Calculated properties

hexagonal Mg4N8Ti3V in No. 194 by r²SCAN (remark: the magnetic order is undecided) => largest atomic moment 0.85 μB, magnetisation 0.08 T, size of the spin polarisation at Fermi level 62 %, lead of parallel spins over the best other order 0.0 meV per magnetic atom
tetragonal BFeNi in No. 125 by r²SCAN => calculated band gap 0.00 eV
Mg3Mn2O5 in I4/mmm by r2SCAN+U => volume 10.0 Å³ per atom
Au6AlSi in P-1 by r²SCAN => density 14.42 g/cm³, energy above competing phases 51 meV/atom, cohesive energy 3.69 eV/atom, states at Fermi level 0.26 per eV per atom